First-principles data

formula, symmetry, system, method, remark, density of states N(E) averaged over approximately E_F ± 0.4 eV [states/eV per atom]
BiO6Ru2Sc, R3, "aluminum atom occupying a scandium lattice site, 1 out of 4", HSE06, "doubtful: the average over energy may be far from the value at the Fermi level itself, and can even change the other way", 0.354